Computed values

Formula  Symmetry  Functional  Remark  Energy relative to the composition-weighted average of VAl3 and VZn3 in their I4/mmm forms [meV/atom]
Zn3Al3V2  C222  MACE-MPA-0 (machine-learned potential)  doubtful: the cell and its end members may not have kept one structure  -42.41